Computed values

* the gas-phase reaction Al(dmap)I2 → Al(CH3)I2 + CH3N(CH3)CH2CHO, dmap: 1-dimethylamino-2-propoxide: RPBE//PBE0-D3(BJ) (remark: the same calculation in ωB97M-V missed its lab check on main-group barriers) enthalpy barrier at 298 K for one step 254.2 kJ/mol
* amorphous Al2O3 with 7.2 OH per nm², reaction OH* + CF3C2H4SH → C3H4F3S* + H2O, 1.11 nm² cell, gas at 10 Pa: transition-state theory on optB88-vdW//r2SCAN+rVV10 (remark: r2SCAN+rVV10 missed its lab check on sticking probabilities; a lower path may exist; one patch of a glass that a learned potential made; the slab has a lower form) log10(r_net / s⁻¹) per site at 150 °C, competing reactions neglected -2.0, log10(r_net / s⁻¹) per site at 250 °C, competing reactions neglected -2.0, log10(r_net / s⁻¹) per site at 350 °C, competing reactions neglected -1.9, log10(r_net / s⁻¹) per site at 450 °C, competing reactions neglected -1.9
* gaseous Ru(PhEt)(chd), name: (1,3-cyclohexadiene)(ethylbenzene)ruthenium: ωB97M-V//ωB97X-D3(BJ) (remark: not checked against measurements) ionization energy without geometry relaxation 6.69 eV, adiabatic IE 6.06 eV
* monoclinic HfO₂ (space group P2₁/c, no. 14), substitutional Li on the Hf site (Li_Hf), net spin 0 μB at charge -1 and 1 μB at charge -2, in a metastable form at charge -2: r²SCAN (remark: one charge is never the lowest (negative U); one vibration describes it poorly; from an extrapolated curve; such values missed their lab check) SHR in charge state -1, from the geometry of charge state -2 26